DFT results

Calculations on the gas-phase electron-impact dissociative ionization PtI3 + e⁻ → I⁺ + PtI2 + 2e⁻ with B2GP-PLYP-D3(BJ)//ωB97X-D3(BJ) (remark: not checked against measurements; includes a large, rough spin-orbit shift) yield a thermochemical threshold energy at 0 K of 11.92 eV.
Calculations on AlF3 + SiCl3 → AlF2 + SiCl3F (abstraction, gas phase) with ωB97X-D3(BJ) yield an activation entropy at 298 K and 1 bar (from separated reactants, doublet path) of -161.4 J/(mol K) and a zero-point contribution to the activation enthalpy (from separated reactants, doublet path) of 2.2 kJ/mol.
With r2SCAN-D4//ωB97X-D3(BJ), we obtain for the gas-phase ion-pair formation e⁻ + InH2(NHMe) → InH2⁻ + NHMe⁺ (rearranged) + e⁻ (remark: not checked against measurements) a thermochemical threshold energy at 0 K of 7.61 eV.
With HSE06 + Boltzmann transport with a constant mean free path, we obtain for tetragonal platinum silicide (Pt2Si) (space group I4/mmm) (at the r2SCAN equilibrium geometry) (remark: not checked against measurements) a transverse orbital magnetoresistance Δρ/ρ (averaged over three axes, with field times mean free path at 100 T nm) of 0.78 %, a transverse orbital magnetoresistance Δρ/ρ (averaged over three axes, with field times mean free path at 1000 T nm) of 21 %, a longitudinal orbital magnetoresistance Δρ/ρ (averaged over three axes, with field times mean free path at 100 T nm) of 0.25 % and a longitudinal orbital magnetoresistance Δρ/ρ (averaged over three axes, with field times mean free path at 1000 T nm) of 9.6 %.
Calculations on a C atom (bonded to 4 C) of intact adsorbed tBuCOOH on hydroxylated monoclinic HfO2(-111), with 2.3 terminal OH and 2.3 bridging OH per nm² (coverage 0.76 per nm²) with HSE06 ΔSCF on r2SCAN+rVV10 geometries (remark: its lab check passed, but had no case like this; at best metastable, as a reacted form is lower) yield a core-level C 1s binding energy (from the vacuum level of the adsorbate-free surface, calibrated to one measured line) of 290.82 eV.
Calculations on cation-deficient wurtzite GaN with 2.08% of cation sites vacant to compensate Si on 6.25% of cation sites (fully relaxed, one Ga44Si3N48 SQS, uniform switching through the layered hexagonal (P6_3/mmc) structure) with r²SCAN (remark: not checked against measurements) yield a switching barrier of 464.9 meV per formula unit, an energy of the reversed state relative to the start, with the dopants left in place of -0.1 meV per formula unit and a spontaneous polarization (half the charge switched along c) of 135.4 μC/cm².
With scalar-relativistic MP2, we obtain for the Hg + Hg system (two neutral atoms in free space) (ΔE = E_pair − ΣE_atom, lowest electronic state identified) (remark: not checked against measurements) an interaction energy (0.45 Å apart) of 8312.9 eV, an interaction energy (0.9 Å apart) of 628.5 eV, an interaction energy (1 Å apart) of 398.8 eV, an interaction energy (1.1 Å apart) of 259.0 eV, an interaction energy (1.2 Å apart) of 169.6 eV and an interaction energy (1.3 Å apart) of 112.5 eV.
Calculations on layered hexagonal Al0.67Sc0.33N co-doped with 2.08 cat% Mg and 2.08 cat% Ti, held flat (fully relaxed Al30Sc16TiMgN48 supercell, one special quasi-random structure) with HSE06 on r2SCAN+rVV10 geometries (remark: not checked against measurements) yield a highest filled level relative to the wurtzite phase's (aligned at the anions) of 1.21 eV and a lowest empty level relative to the wurtzite phase's (aligned at the anions) of -0.35 eV.
With r²SCAN, we obtain for Pd/Si-terminated Fe2P-type Pd2Si(0001) with one adsorbed H atom per cell (cut with its top layer 1.75 Å above the next (Pd/Si) layer, termination variant 1, 145 Å² surface cell) (remark: not checked against measurements) a fraction of reflected electrons that keep their in-plane wavevector of 0.86 and a fraction of electrons reflected into another band of 0.20.
Calculations on Ni on Si's site in 3C-SiC (space group F-43m) (charge +2, no free-carrier scattering, 1e20 defects/cm³) with PBEsol (partly with r2SCAN force constants) + T-matrix and Boltzmann transport (remark: the same calculation in r2SCAN missed its lab check on dopants that give free carriers; may not be converged in the phonon mesh; from a small supercell, whose images affect the defect strongly) yield a lattice thermal conductivity at 300 K (with only the defect's mass change) of 293 W/(m K).
With r²SCAN, we obtain for substitutional Ni (NiC) in cubic C (space group Fd-3m) (net spin moment: 1 μB for charge +1, 2 μB for charge 0) (remark: the spin is unsure; such energies were too low in their lab check) a vertical emission energy if radiative (electron capture at charge +1) of 3.07 eV, a vertical photoionization energy (electron release from charge 0) of 3.43 eV, a vertical emission energy if radiative (hole capture at charge 0) of 0.93 eV and a vertical photoionization energy (hole release from charge +1) of 1.29 eV.
Calculations on HfO2:Be (Pca2₁, 3.12% cation-site substitution, 1.56% of O sites vacant for charge balance) ((001) film, biaxial strain ε = +2%, one quasi-random cation arrangement in a Hf31BeO63 cell) with r2SCAN+rVV10 yield a mean Born effective charge of Be of 1.95 e, a mean Born effective charge of Hf of 5.18 e and a mean Born effective charge of O of -2.58 e.
Calculations on the aqueous conversion of [WO(O2)2(H2O)2] (distorted pentagonal bipyramidal, singlet, ligand bound by 4 O) to [WO(HO2)(O2)(OH)(H2O)2] (pentagonal bipyramidal, singlet, ligand bound by 3 O, protonated at O) (balanced by liquid water; ligand, in any protonation state: peroxide) with LC-ωPBE-D3(BJ)/SMD//B3LYP-D4 with no outer waters (remark: not checked against measurements) yield a standard Gibbs energy change at 25 °C of 26.5 kJ/mol.
Calculations on absorbed moisture (a single H2O, molecular or as two -OH groups) in amorphous indium-gallium-zinc oxide with a metal atom ratio of 5:1:3 with r²SCAN (remark: a learned potential made the glass; not checked against measurements, and a related check on crystals missed) yield a standard deviation over sites beside voids of the energy as two hydroxyls less that as the whole molecule of 0.45 eV.
With PBEsol + non-self-consistent spin-orbit coupling on rescaled r2SCAN geometries, we obtain for a free-standing 0.77 nm thick (100) film of cubic Ir (space group Fm-3m) (4 atomic planes, ordered array of 6.7 F adatoms per nm² on the upper surface, at 300 K, current flow in the [011] direction) (remark: not checked against measurements) a ballistic conductance per width of 12.7 G₀/nm, a ballistic conductance per cross-sectional area of 1.29 ×10¹⁵ S/m², a ratio to the bulk's ballistic conductance per area of 0.664, a ratio to the bulk's conductivity (at the same constant relaxation time) of 0.353 and a ratio to the clean film's ballistic conductance (along the same crystal direction) of 0.690.
With HSE06-D3(BJ)//r2SCAN+rVV10, we obtain for Mo(CO)6 adsorbed on a full inhibitor layer of (dimethylamino)trimethylsilane (bound by SiMe3(NMe2) + H* → SiC3H9* + C2H7N; 2.7 per nm²) on amorphous Al2O3 surface bearing 7.2 OH groups per nm² (1.11 nm² surface unit cell) (remark: not checked against measurements; one patch of a glass that a learned potential made; the slab has a lower form) a molecular adsorption energy (negative if bound) of -0.71 eV.
With r2SCAN with semicore states, we obtain for an In atom (bonded to 6 O at 2.18 to 2.38 Å) in amorphous phase of In-Ga-Zn-O with 1:1:4 cation stoichiometry (quenched structure 2, no defects) (remark: such values missed their lab check, which had only other elements; a learned potential made the glass) a quadrupole coupling C_Q of ¹¹⁵In of 269 MHz.
With GGA-PBEsol, we obtain for the tetragonal P42/nmc phase of ZrO2 with 1.56% of the O sublattice left vacant without charge compensation (Zr32O63 cell, energetically most favorable orientation of this phase when held to the polar phase's (001) plane at -2% equibiaxial strain) (remark: not checked against measurements) a mean optical permittivity of 5.86.
Calculations on a Si atom (bonded to 2 H and 2 N, and to 2 Ni of the surface) of intact adsorbed SiH2(NMe2)2 on pristine NiAl (110) facet (coverage 1.08 × 10¹⁴ cm⁻²) with PBEsol ΔSCF on r2SCAN+rVV10 geometries (remark: its lab check passed, but had no case like this) yield a core-level Si 2p3/2 binding energy (from the Fermi level, calibrated to one measured line) of 100.94 eV.
With ωB97M-V/C-PCM//B3LYP-D4 with no outer waters and a literature proton hydration energy, we obtain for the aqueous half-reaction [Ir(OH)6]²⁻ + e⁻ ⇌ [Ir(OH)6]³⁻ (remark: the same calculation in ωB97M-V/SMD missed its lab check) a standard reduction potential vs SHE of -1.24 V.
Calculations on gaseous Si(allyl)(NMe2)3 with PBE0-D3(BJ) yield a shortest Si-C distance (centre to ligand) of 1.890 Å, a longest Si-C distance (centre to ligand) of 3.761 Å, a Si-N distance (centre to ligand) of 1.723 Å, an intrinsic atomic orbital charge on the central Si of 1.42 e and a Bader charge on the central Si of 3.08 e.
Calculations on cubic Ta (space group Im-3m) (compressive loading in the [111] direction, uniaxial stress state) with RPBE (remark: past the first instability in r2SCAN) yield a true compressive stress (at 10% compressive strain) of 22.9 GPa, a true compressive stress (at 12% compressive strain) of 32.6 GPa, a true compressive stress (at 14% compressive strain) of 45.3 GPa, a true compressive stress (at 16% compressive strain) of 61.1 GPa, a true compressive stress (at 18% compressive strain) of 80.2 GPa and a true compressive stress (at 20% compressive strain) of 103.9 GPa.
With r²SCAN, we obtain for Al0.67Sc0.33N in the NaCl (B1) structure containing 16.7% gadolinium on the metal sites (fully relaxed Al24Sc16Gd8N48 supercell, one special quasi-random structure) (remark: not checked against measurements) a lattice constant a of 4.424 Å.
With GGA-PBEsol, we obtain for lanthanum-substituted tetragonal ZrO2 (P42/nmc) with a cation doping level of 6.25%, a compensating vacancy concentration of 1.56% of O sites and sequential dopant filling of adjacent cation layers parallel to (010) of the ferroelectric phase (fully relaxed Zr30La2O63 supercell) (remark: not checked against measurements; the tetragonal cell is distorted, and is tetragonal only on average) a mean optical permittivity of 5.52.
With HSE, we obtain for the N dopant at the O site of amorphous In-Ga-O with cation ratio In:Ga = 1:2 (at an O site with original bond lengths of 1.90, 1.90 and 1.97 Å (Ga–O) and 2.54 Å (In–O)) (remark: a learned potential made the glass; not checked against measurements, and a related check on crystals missed; a single hole may be bound too weakly; one site in one model) a transition level below conduction band (+1/0) of 1.04 eV, a transition level below conduction band (0/-1) of 1.90 eV, a transition level above valence band (+1/0) of 2.00 eV and a transition level above valence band (0/-1) of 1.13 eV.
With r2SCAN+rVV10, we obtain for planar-constrained hexagonal h-Al0.75Sc0.25N with 8.33% of the cations replaced by La (epitaxial constraint: wurtzite-phase (0001), biaxial strain +2%, single quasirandom configuration, Al32Sc12La4N48) an effective coordination number of Al of 3.7, a mean bond length of Al of 1.900 Å, an effective coordination number of La of 4.5, a mean bond length of La of 2.296 Å, an effective coordination number of Sc of 4.3 and a mean bond length of Sc of 2.074 Å.
Calculations on SiH2(NMe2)2 adsorbed on Ru(0001), with a quarter layer of O in hcp hollows (2×2) (molecularly adsorbed at 0.99 per nm²) with vdW-DF2 (remark: at best metastable, as a reacted form is lower in r2SCAN+rVV10; a bond of the surface opens) yield a shortest bond from adsorbate Si to surface O of 1.65 Å.
Calculations on the gas-phase dissociation SiH2Ph⁺ → SiH2 + Ph⁺ with ωB97M-V//ωB97X-D3(BJ) (remark: not checked against measurements) yield a dissociation energy at 0 K of 4.56 eV.
With ωB97M-V//ωB97X-D3(BJ), we obtain for the gas-phase reaction Cr(OH)⁻ → Cr⁻ + OH (remark: not checked against measurements) a dissociation energy at 0 K of 3.84 eV.
Calculations on the reaction [C4H7O2]* + Ru(EtCp)2 → EtCp* + [C4H7O2]Ru(EtCp) (Ru(EtCp)2 = bis(ethylcyclopentadienyl)ruthenium) at a full inhibitor layer of butanoic acid (bound by nPrCOOH + OH* → C4H7O2* + H2O; 3.4 per nm²), less one molecule per cell, on amorphous SiO2 surface bearing 4.1 OH groups per nm² (1.45 nm² surface unit cell) with HSE06-D3(BJ)//r2SCAN+rVV10 (remark: not checked against measurements; one patch of a glass that a learned potential made; the slab has a lower form) yield a reaction energy (from the separated reactants to the adsorbed products) of 2.20 eV and a reaction energy (from the separated reactants to the separated products) of 2.77 eV.
With r2SCAN+rVV10//rev-vdW-DF2, we obtain for HCOOH(ads) → HCOO(ads) + H(ads) on Rh(111) at a CH3C precoverage of 4.0 nm⁻² (1.01 nm² surface supercell) (remark: the same calculation in rev-vdW-DF2 missed its lab check on clean surfaces' barriers; any barrier to entering the layer is left out; the slab's lower magnetic state isn't used) an energy of the transition state relative to the gas-phase reactant of -0.67 eV.
With HSE06-D3(BJ)//r2SCAN+rVV10, we obtain for the reaction Cl* + H* → HCl(g) (recombinative desorption) at the two atoms of the upper terrace's last dimer (Si-Cl and Si-H) on otherwise adsorbate-free Si(001)-(2×1) slab containing rebonded SB steps (surface cell area 4.73 nm²) (remark: not checked against measurements; other bonds change too; the steps were kept buckled, though a level form with spins is lower in some methods) a reaction energy (to the separated products) of 2.78 eV.